DFT results

1. bare Ru(0001) versus methylated amorphous SiO2 (SiOCH model) with 2.8 Si-CH3 per nm² and 1.4 OH per nm², initial uptake of bis(ethylcyclopentadienyl)ruthenium after the inhibitor trimethoxy(propyl)silane (100 Pa; a full layer wherever it stays), precursor at 10 Pa: transition-state theory on optB88-vdW//r2SCAN+rVV10 (no better than guessing on published processes) (remark: r2SCAN+rVV10 missed its lab check on sticking probabilities; first steps on ideal surfaces, not a film's selectivity; one patch of a glass that a learned potential made; the slab may have a lower form; this approach missed its lab check on selectivity; uptake on Ru(0001) is rough; uptake on SiOCH may be too high) log10 of the ratio of the uptake rate on Ru(0001) to that on SiOCH at 250 °C -0.4, log10 of the ratio of the uptake rate on Ru(0001) to that on SiOCH at 350 °C -1.1
2. IrH(PF3)2 adsorbed on Si-terminated IrSi(011) (axes b < a < c): rev-vdW-DF2 (remark: this method missed its lab check) energy of formation from Ir(s), HF(g), PH3(g) and H2(g) -5.87 eV
3. trigonal Pt2Al3 (P-3m1, no. 164), single Al self-diffusion hop by the vacancy mechanism, 2.87 Å jump with fractional vector 0.33, 0.67, -0.29, from the 2d Al site to an equivalent one: RPBE (remark: not checked against measurements) energy barrier Eb 0.71 eV
4. the gas-phase dissociative electron attachment e⁻ + SiH3(dmp) → SiH2(dmp) + H⁻, dmp: 3-dimethylaminopropyl: B2GP-PLYP-D3(BJ)//ωB97X-D3(BJ) (remark: not checked against measurements) thermodynamic threshold energy at 0 K 3.24 eV
5. inward diffusion of H at the Al/Sc-terminated Al3Sc(111) surface, the most weakly bound atom of an adsorbed layer of 10.3 H atoms/nm² (9 per cell), with the others left on the surface, from its most stable site up to 2.15 Å deep to that 2.15 to 4.3 Å deep, no tunneling: RPBE + harmonic transition-state theory on rescaled rev-vdW-DF2 geometries and vibrations (remark: not checked against measurements) log10 of the rate coefficient in 1/s at 200 °C 7.5, log10 of the rate coefficient in 1/s at 300 °C 8.5, log10 of the rate coefficient in 1/s at 400 °C 9.3
6. MgO in the rock-salt structure with Be occupying 4 of the 16 Mg sites in the cell, one quasi-random cell, (001) film at +2% biaxial strain, space group P1, pseudocubic axes a ≤ b, single domain at 0 K and fixed strain: r2SCAN+rVV10 with PBEsol's Born charges and ε∞ (remark: this method missed its lab check; r2SCAN+rVV10 misses the rise in permittivity seen in real (Be,Mg)O films) mean zero-frequency dielectric permittivity ε(0) 10.2, out-of-plane static dielectric constant 8.72, static dielectric constant ε0 in the a direction 10.6, static εr along b 11.1, static permittivity parallel to the c axis 8.75
7. gaseous ScMe2(OH), name: hydroxodimethylscandium: binary-encounter-Bethe (BEB) theory on Hartree-Fock orbitals with an ωB97M-V threshold (remark: not checked against measurements; Hartree-Fock's electronic state may differ from DFT's) total electron-impact ionization cross section at 70 eV 11.9 Å², total electron-impact ionization cross section at 100 eV 11.6 Å², total electron-impact ionization cross section at 200 eV 9.25 Å², total electron-impact ionization cross section at 500 eV 5.47 Å², total electron-impact ionization cross section at 1000 eV 3.33 Å²
8. amorphous In-Ga-Zn oxide (In:Ga:Zn = 10:1:1), In atom (bonded to 5 O at 2.06 to 2.24 Å), defect-free, quenched sample 3: r2SCAN with semicore states (remark: such values missed their lab check, which had only other elements; a learned potential made the glass) C_Q(¹¹⁵In) -266 MHz